First-principles data

Calculations on a nearest-neighbor Sn_Ga–H_i pair in GaAs (charge +1, spin 1/2, about C3v symmetry, nucleus: As with 4 Ga at 2.45 Å, 6.22 Å from the atom with the most spin, mean of 3 alike) with DD-PBE0 on HSE06 geometries (remark: this charge is never the stable one; the isotropic part lacks core polarization) yield a ⁷⁵As isotropic hyperfine coupling constant a_iso of 17.7 MHz and a ⁷⁵As dipolar hyperfine coupling A_dip (A∥ = A_iso + 2A_dip) of 7.42 MHz.